Ga-Zn-O in the amorphous phase (Ga:Zn at. ratio 1:2), Zn atom (bonded to 4 O; 3.43 Å from the defect) at an O vacancy holding one H (charge +1; as H on metal; the missing O was bonded to 1 Ga and 3 Zn; nearest metals Ga at 1.8 Å, Zn at 2.0 Å, Zn at 2.3 Å, Zn at 3.1 Å and Ga at 3.4 Å) / HSE06 on r2SCAN geometries (remark: such values missed their lab check; a learned potential made the glass; includes a lasting rearrangement of the glass) / C_Q(⁶⁷Zn) 21.2 MHz
amorphous In-Zn oxide (In:Zn = 1:1), Zn atom (bonded to 4 O at 1.91 to 2.21 Å), defect-free, quenched sample 5 / LAK on r2SCAN geometries (remark: such values missed their lab check; a learned potential made the glass) / C_Q(⁶⁷Zn) 37.2 MHz
Ga-Zn-O in the amorphous phase (Ga:Zn at. ratio 1:5), Zn atom (bonded to 4 O; 3.64 Å from the defect) at an O vacancy holding two H (charge 0; as two H on metals; the missing O was bonded to 1 Ga and 3 Zn; nearest metals Ga at 1.8 Å, Zn at 2.0 Å, Zn at 2.7 Å, Zn at 2.8 Å and Zn at 3.1 Å) / r2SCAN meta-GGA (remark: such values missed their lab check; a learned potential made the glass) / C_Q(⁶⁷Zn) 33.2 MHz / EFG tensor asymmetry 0.13
amorphous 5:1:6 indium-gallium-zinc oxide, Zn atom (bonded to 4 O; 2.80 Å from the defect) at interstitial H (charge -1; as a hydroxyl; nearest metals Zn at 2.6 Å, In at 2.7 Å, Ga at 2.8 Å, Zn at 2.8 Å and In at 2.8 Å) / HSE06 on r2SCAN geometries (remark: such values missed their lab check; a learned potential made the glass; it may ionize in a larger cell; metals trap two of the electrons, and in HSE06 such forms are almost never as stable as charge +1) / C_Q(⁶⁷Zn) 45.3 MHz
amorphous In-Zn oxide (In:Zn = 1:3), Zn atom (neighbours O at 1.92, 2.02 and 2.03 Å; H at 1.64 Å; nearest metal Zn at 2.74 Å; 1.64 Å from the defect) at interstitial H (charge -1; as H on metal; nearest metals Zn at 1.6 Å, Zn at 1.7 Å, Zn at 2.7 Å, In at 2.9 Å and Zn at 3.2 Å) / r2SCAN meta-GGA (remark: such values missed their lab check; a learned potential made the glass; usually not the lowest form at this charge; includes a lasting rearrangement of the glass) / C_Q(⁶⁷Zn) 22.8 MHz / EFG tensor asymmetry 0.61
amorphous 1:1:2 indium-gallium-zinc oxide, Zn atom (bonded to 5 O; 3.91 Å from the defect) at an O vacancy (charge 0; the missing O was bonded to 2 Ga and 1 Zn; nearest metals Zn at 1.5 Å, Ga at 1.8 Å, Ga at 2.1 Å, Zn at 3.1 Å and Zn at 3.3 Å) / r2SCAN meta-GGA (remark: such values missed their lab check; a learned potential made the glass; includes a lasting rearrangement of the glass; the sign means little, as η is near 1) / C_Q(⁶⁷Zn) 28.2 MHz / EFG tensor asymmetry 0.95
amorphous In-Ga-Zn oxide (In:Ga:Zn = 2:1:3), Zn atom (bonded to 3 O; 3.77 Å from the defect) at an O vacancy holding two H (charge +2; as one H on metal and a hydroxyl; the missing O was bonded to 3 In and 1 Zn; nearest metals In at 2.1 Å, In at 2.1 Å, Zn at 2.5 Å, In at 2.6 Å and Zn at 3.2 Å) / LAK on r2SCAN geometries (remark: such values missed their lab check; a learned potential made the glass) / C_Q(⁶⁷Zn) 50.8 MHz
amorphous In-Ga-Zn oxide (In:Ga:Zn = 1:4:1), Zn atom (bonded to 4 O; 3.69 Å from the defect) at interstitial H (charge -1; as H on metal; nearest metals Ga at 1.6 Å, Ga at 2.1 Å, In at 3.1 Å, Ga at 3.3 Å and Ga at 3.4 Å) / HSE06 on r2SCAN geometries (remark: such values missed their lab check; a learned potential made the glass; usually not the lowest form at this charge; includes a lasting rearrangement of the glass) / C_Q(⁶⁷Zn) -11.7 MHz
amorphous 1:3:6 indium-gallium-zinc oxide, Zn atom (bonded to 4 O; 3.34 Å from the defect) at an O vacancy (charge +2; the missing O was bonded to 1 Ga and 2 Zn; nearest metals Zn at 2.3 Å, Zn at 2.4 Å, Zn at 2.9 Å, Ga at 3.0 Å and Ga at 3.1 Å) / HSE06 on r2SCAN geometries (remark: such values missed their lab check; a learned potential made the glass; includes a lasting rearrangement of the glass; the sign means little, as η is near 1) / C_Q(⁶⁷Zn) -10.6 MHz
In-Zn-O in the amorphous phase (In:Zn at. ratio 2:1), Zn atom (bonded to 4 O; 3.93 Å from the defect) at an O vacancy holding two H (charge +2; as one H on metal and a hydroxyl; the missing O was bonded to 1 In and 2 Zn; nearest metals Zn at 1.7 Å, In at 2.1 Å, Zn at 2.5 Å, In at 3.4 Å and In at 3.5 Å) / HSE06 on r2SCAN geometries (remark: such values missed their lab check; a learned potential made the glass; the sign means little, as η is near 1) / C_Q(⁶⁷Zn) -12.7 MHz
amorphous Ga-Zn oxide (Ga:Zn = 2:1), Zn atom (bonded to 4 O; 3.21 Å from the defect) at interstitial H (charge -1; as H on metal; nearest metals Ga at 1.6 Å, Zn at 1.8 Å, Ga at 2.9 Å, Ga at 3.2 Å and Zn at 3.2 Å) / HSE06 on r2SCAN geometries (remark: such values missed their lab check; a learned potential made the glass; usually not the lowest form at this charge) / C_Q(⁶⁷Zn) -17.3 MHz
low-density a-InGaZnO4 model with ρ = 4.75 g·cm⁻³, Zn atom (bonded to 4 O; 3.07 Å from the defect) at an O vacancy holding one H (charge -1; as H on metal; the missing O was bonded to 3 In; nearest metals In at 1.7 Å, In at 1.7 Å, In at 2.2 Å, Zn at 3.1 Å and Zn at 3.3 Å) / HSE06 on r2SCAN geometries (remark: such values missed their lab check; a learned potential made the glass; it may ionize in a larger cell; metals trap two of the electrons, and in HSE06 such forms are almost never as stable as charge +1) / C_Q(⁶⁷Zn) 10.9 MHz
Ga-Zn-O in the amorphous phase (Ga:Zn at. ratio 1:1), Zn atom (bonded to 4 O; to 5 O without the defect; 2.28 Å from the defect) at an O vacancy (charge +2; the missing O was bonded to 2 Ga and 2 Zn; nearest metals Ga at 1.9 Å, Zn at 2.2 Å, Zn at 2.3 Å, Ga at 3.3 Å and Zn at 3.6 Å) / HSE06 on r2SCAN geometries (remark: such values missed their lab check; a learned potential made the glass; includes a lasting rearrangement of the glass) / C_Q(⁶⁷Zn) 18.4 MHz
amorphous 1:1:4 indium-gallium-zinc oxide, Zn atom (bonded to 4 O; 3.81 Å from the defect) at interstitial H (charge +1; as a hydroxyl; nearest metals Zn at 2.4 Å, Zn at 2.4 Å, Zn at 2.5 Å, Zn at 2.7 Å and In at 2.7 Å) / r2SCAN meta-GGA (remark: such values missed their lab check; a learned potential made the glass) / C_Q(⁶⁷Zn) 19.4 MHz / EFG tensor asymmetry 0.86
amorphous 2:1:2 indium-gallium-zinc oxide, Zn atom (bonded to 4 O; 2.72 Å from the defect) at an O vacancy holding two H (charge +2; as one H on metal and a hydroxyl; the missing O was bonded to 1 In, 1 Ga and 1 Zn; nearest metals Ga at 1.7 Å, In at 2.3 Å, Zn at 2.4 Å, In at 3.3 Å and Zn at 3.4 Å) / r2SCAN meta-GGA (remark: such values missed their lab check; a learned potential made the glass) / C_Q(⁶⁷Zn) 10.4 MHz / EFG tensor asymmetry 0.53
In-Zn-O in the amorphous phase (In:Zn at. ratio 1:2), Zn atom (neighbours O at 1.98, 1.99, 1.99 and 2.08 Å; H at 1.83 Å; nearest metal Zn at 2.91 Å; 1.83 Å from the defect) at interstitial H (charge -1; as H on metal; nearest metals Zn at 1.8 Å, In at 1.9 Å, In at 2.3 Å, Zn at 2.8 Å and Zn at 3.2 Å) / r2SCAN meta-GGA (remark: such values missed their lab check; a learned potential made the glass; usually not the lowest form at this charge; includes a lasting rearrangement of the glass) / C_Q(⁶⁷Zn) -13.1 MHz / EFG tensor asymmetry 0.67